Simulation summary

With r2SCAN, we obtain for orthorhombic Ni<sub>5</sub>RhGe<sub>2</sub> in No. 55 a ρλ product along the least favorable axis of 23.9 ×10⁻¹⁶ Ω m² and a degree of spin polarization of the current of -2 %.